MgSiO3 [C2/m], (100) face, 5.2-Å-thick slab
functional: GGA-PBE
valence band maximum below the vacuum level: 6.31 eV

ZnCdMgO3 [P3m1], (11-20) face, 6.7-Å-thick slab
functional: vdW-DF-C09
valence band maximum below the vacuum level: 5.49 eV

alpha-cristobalite-like CO2, (001) face, 12.7-Å-thick slab
functional: WC
valence band maximum below the vacuum level: 8.83 eV

Cu3AuO2 [R-3m], (0001) face, 11.6-Å-thick slab
functional: GGA-PBEsol
valence band maximum below the vacuum level: 5.09 eV

Ta2O5 [Pmmn], (010) face, 19.5-Å-thick slab
functional: LAK
valence band maximum below the vacuum level: 5.89 eV

HfSSe [P3m1], isolated sheet, N = 2 layers
functional: GGA-PBE
remark: doubtful
valence band maximum below the vacuum level: 6.01 eV

brookite TiO2, (010) face, 9.2-Å-thick slab
functional: HSE
valence band maximum below the vacuum level: 8.97 eV
lab value: TiO2 (phase not stated): ionisation energy 7.3 eV

wulfenite (MoPbO4), (001) face, 9.0-Å-thick slab
functional: r²SCAN
valence band maximum below the vacuum level: 7.20 eV